Computed values

1. Ba₂Bi₂S₅ [C2/m], (110) slab, thickness t = 9.7 Å: HISS+SOC calculated band gap 1.85 eV
2. ZrTi₂In₅ [I4/mmm], (100) slab, thickness t = 6.4 Å: GGA-PBEsol work function 4.20 eV
3. HoAu₂Si₂ [I4/mmm], (100) slab, thickness t = 8.5 Å: GGA-PBEsol net moment 0.71 μB/atom
4. Ba₂CaAg₂S₄ [C2/m], (010) slab, thickness t = 6.1 Å: HSE12 calculated smallest direct gap 0.732 eV
5. Fe₈Al₂Si [C2/m], (100) slab, thickness t = 10.0 Å: HSE (remark: doubtful) work function 4.02 eV
6. 2H-TaSe2 [P63/mmc], O substituting for Se, 1 in 16: rVV10 substitution energy -2.35 eV
7. Sc₄GaC₂Bi [P6̄m2], (112̄0) slab, thickness t = 5.0 Å: r²SCAN+D3(BJ) surface energy 1.73 J/m2
8. In5AlAs3Sb3 [Amm2], neutral In vacancy (5-fold site), 24-atom cell: PBEsol+D3(BJ) density of states within about 0.4 eV of the Fermi level 0.383 states/eV per atom
9. LaTaN₂O [Pbcm], (010) slab, thickness t = 5.6 Å: r²SCAN surface energy 1.36 J/m2
10. KMnSbI₆ [P312], Kᵢ (q = 0), 27-atom supercell, referenced to the pure elements: GGA-PBEsol defect formation energy -1.05 eV
11. Ni₅AsTe₂ [Fmmm]: PBEsol+DMFT largest lasting moment of a d shell in the paramagnet 0.092 μB, largest instantaneous moment of a d shell 0.991 μB, mass enhancement of the quasiparticles 1.390
12. Mn₄RhCo₃ [I4/mmm], V_Co (q = 0) (site 1 of 2), 32-atom simulation cell: SOGGA density of states within about 0.4 eV of the Fermi level 0.881 states/eV per atom, spin polarisation near the Fermi level 60.53 %, net spin moment of the cell 65.33 μB, largest spin moment on one atom 3.174 μB
13. Ba4PtPdBr2 [P2/m], neutral Pd vacancy, 32-atom cell, from the pure elements: HSE (remark: doubtful: it includes the strain energy of another functional's geometry) defect formation energy 1.40 eV
14. Pd₂AuZn [P4/mmm]: SevenNet-l3i5 (machine-learned potential) shear modulus (Hill average) 41.83 GPa, Young's modulus (Hill average) 114.7 GPa, elastic constant C11 184.6 GPa, elastic constant C12 116.4 GPa, elastic constant C13 137.1 GPa, elastic constant C33 182.2 GPa
15. ZnAl₂SiAs₄ [I4̄2m]: rSCAN hole mass (harmonic mean over directions) 0.256 m_e
16. Cd₃Hg₂ZnTe₆ [P1], Zn_Cd (q = 0) (site 2 of 3), 36-atom simulation cell: GGA-PBEsol mean outward shift of the defect site's first shell of neighbours -0.147 Å, largest shift of a host atom 0.160 Å
17. AgVF₆ [R3̄], Au_Ag, on 1 of 4 sublattice sites: HSE (remark: doubtful: it relaxed to a cell whose proportions differ from the given one's by over 8%) calculated widest gap near the Fermi level 2.155 eV, calculated gap between filled and empty levels 2.155 eV
18. Cu₄MnSe₄ [I4̄2m]: r²SCAN density of states within about 0.4 eV of the Fermi level 0.480 states/eV per atom, spin polarisation near the Fermi level 40.83 %, largest spin moment on one atom 3.861 μB
19. NiCuAl₂ [Fm3̄m], (110) slab, thickness t = 6.2 Å: DFT-LDA calculated band gap 0.00 eV
20. TiMo₈ [C2/m], (100) slab, thickness t = 12.0 Å: HSE (remark: doubtful: it includes the strain energy of another functional's geometry) surface energy 3.39 J/m2
21. GeBrAt [P3m1], I_At, on 1 of 9 sublattice sites: r²SCAN+rVV10 substitution energy -0.25 eV
22. SrPdZnGa [R3m], Hf substituting for Sr, 1 in 8: r²SCAN substitution energy 1.81 eV
23. Pb5STe4 [R-3m]: r²SCAN hole mass (harmonic mean over directions) 0.141 m_e
24. HfScZnAl₃ [R3m]: r²SCAN volume 17.1 Å³/atom
25. PtSi₃P₂ [P1]: HSE calculated widest gap near the Fermi level 1.024 eV, calculated gap between filled and empty levels 1.024 eV
26. SrMnGa₂Ge [P2/m]: r²SCAN lattice constant a 4.701 Å, lattice constant b 4.726 Å, lattice constant c 4.725 Å
27. Nb2V3Fe [R-3m], Os substituting for Fe, 1 in 4: GGA-PBEsol substitution energy -0.61 eV
28. TiNbSi₄ [C2/m]: GGA-PBEsol energy of formation -0.59 eV/atom
29. Pd₂NiAu [R3̄m]: GGA-PBEsol net moment 0.32 μB/atom
30. MnFeCo₃PtNi₂ [P2/m]: GGA-PBEsol (remark: doubtful: it relaxed to a cell whose proportions differ from the given one's by over 8%) energy of mixing from Fe2Co3PtNi2 and Mn2Co3PtNi2 in the Cmmm structure 5.195 meV/atom, Poisson's ratio (Hill average) 0.281, longitudinal speed of sound in a polycrystal 5.468 km/s, transverse speed of sound in a polycrystal 3.018 km/s, elastic Debye temperature 445.5 K
31. alpha-TeVO₄ [P2₁/c], (001) slab, thickness t = 6.0 Å: HSE12 net moment 0.17 μB/atom
32. Nb₂Cr₆Sn [Immm]: r²SCAN density of states within about 0.4 eV of the Fermi level 0.754 states/eV per atom, energy of mixing from Nb8Sn and Cr8Sn in the I4/mmm structure 22.74 meV/atom